ωB97M-V/C-PCM//B3LYP-D4 gives the Si–O bond-breaking reaction of the SiO2 model cluster Si(OSiH3)(OH)2-OH with HO2⁻ (O–O bond retained) in water (3 further explicit waters, etchant at 1 mol/L, associative path) (remark: this method missed its lab check; the change with temperature is unreliable) a log10 of the per-bond transition state theory rate in s⁻¹ at 80 °C in 1 M etchant of 2.0.
r²SCAN gives the 12 O atoms (those within 4 Å of the defect) at interstitial H (charge -1; as H on metal; nearest metals Zn at 1.6 Å, In at 2.2 Å, Zn at 2.4 Å, Zn at 3.1 Å and In at 3.3 Å) in a-In-Zn-O (cation ratio In:Zn = 1:2) (remark: not checked against measurements; a learned potential made the glass; usually not the lowest form at this charge; without the cell's charged background, about 0.2 eV higher per unit of positive charge) an average initial-state O 1s core-level binding energy shift relative to the same atoms in the defect-free structure of -0.15 eV.
HSE06 on r2SCAN geometries gives a Zn atom (bonded to 5 O; 2.88 Å from the defect) at an O vacancy (charge 0; the missing O was bonded to 3 In; nearest metals In at 1.5 Å, In at 1.9 Å, In at 2.7 Å, In at 2.8 Å and Zn at 2.9 Å) in a-In-Zn-O (cation ratio In:Zn = 5:1) (remark: such values missed their lab check; a learned potential made the glass) a QCC C_Q for Zn-67 of 17.9 MHz.
ωB97M-V//ωB97X-D3(BJ) predicts that the gas-phase dissociation Ta(NMe2)3⁺ → Ta(NMe2)2 + NMe2⁺ (rearranged) (remark: not checked against measurements) has a reaction energy for dissociation at 0 K of 4.44 eV.